Rb2VCl3F [Immm] by DFT (PBEsol) (remark: not the ground state) => formation energy from the elements -1.89 eV per atom
PbBi2S4 [R-3m] by DFT (LDA) => formation energy from the elements -0.50 eV per atom
IrCu [Pm-3m] by vdW-DF2 => formation energy from the elements 0.27 eV per atom
Ti2ZrZn3 [P4/mmm] by hybrid DFT (HSE06) (remark: doubtful: it includes the strain energy of another functional's geometry) => formation energy from the elements -0.21 eV per atom
In2Ga2As3Sb [Cmm2] by r2SCAN+rVV10 (remark: doubtful: it includes the strain energy of another functional's geometry) => formation energy from the elements -0.30 eV per atom
ordered Y3Al0.5Ga0.5N [Fm-3m] by vdW-DF3-opt2 => formation energy from the elements -1.09 eV per atom
CsRbGa2O4 [I-4] by MACE-MPA-0 (machine-learned potential) => formation energy from the elements -1.92 eV per atom
Ca2AuSb [Fm-3m] by DFT (PBEsol) => formation energy from the elements -0.91 eV per atom
ordered InP0.8Sb0.2 [I-4m2] by vdW-DF3-opt2 => formation energy from the elements -0.14 eV per atom
InSbTeSSe [Pm] by optB88-vdW => formation energy from the elements -0.21 eV per atom
IrRh [R-3m] by hybrid DFT (HSE06) (remark: doubtful: it includes the strain energy of another functional's geometry) => formation energy from the elements -0.02 eV per atom
MgMoIr2 [P4/mmm] by DFT (r2SCAN) => formation energy from the elements -0.36 eV per atom
Mg4IrCu3 [P4/mmm] by DFT (LDA) => formation energy from the elements -0.15 eV per atom
Ag4C2S3O3 [Pm] by DFT (PBEsol) => formation energy from the elements -0.34 eV per atom
La2YLuO6 [P-6m2] by DFT (PBEsol) => formation energy from the elements -3.29 eV per atom
Cd2Hg4SeS5 [Cm] by DFT (r2SCAN) => formation energy from the elements -0.42 eV per atom
Lu2BiPO8 [C2] by DFT (PBEsol) => formation energy from the elements -2.48 eV per atom
Tl3BiTe4 [I4/mmm] by mBEEF (remark: doubtful: it includes the strain energy of another functional's geometry) => formation energy from the elements -0.21 eV per atom
LaCo4Al3 [R-3m] by PET-OMat-S (machine-learned potential) => formation energy from the elements -0.36 eV per atom
CsMgSb [P4/nmm] by DFT (LDA) => formation energy from the elements -0.66 eV per atom
TlGaS2 [I4/mcm] by hybrid DFT (HSE06) => formation energy from the elements -0.65 eV per atom
ZrRuNiIn [F-43m] by optB88-vdW => formation energy from the elements -0.36 eV per atom
Co5In3 [Im-3m] by DFT (PBEsol) => formation energy from the elements 0.21 eV per atom
Y5Ta2O12 [C2/m] by DFT (r2SCAN) => formation energy from the elements -3.64 eV per atom
RaB2H6 [R3m] by PET-MAD-S 1.6 (machine-learned potential) => formation energy from the elements -0.38 eV per atom
LaCeTiAlO6 [R3] by hybrid DFT (HSE06) (remark: doubtful: it includes the strain energy of another functional's geometry) => formation energy from the elements -3.52 eV per atom
SrRhAs [P63/mmc] by DFT (r2SCAN) => formation energy from the elements -0.93 eV per atom
Pt2IrZn [Cmmm] by DFT (PBEsol) => formation energy from the elements -0.24 eV per atom
Pb7Se6Te [R3m] by r2SCAN+SOC (remark: doubtful: it includes the strain energy of another functional's geometry) => formation energy from the elements -0.39 eV per atom
HfRh2Pt [P4/mmm] by hybrid DFT (HSE06) => formation energy from the elements -1.08 eV per atom
ordered Cs0.5Rb0.5HBr2 [I422] by LAK => formation energy from the elements -1.30 eV per atom
InMnVBr6 [P312] by DFT (r2SCAN) => formation energy from the elements -1.21 eV per atom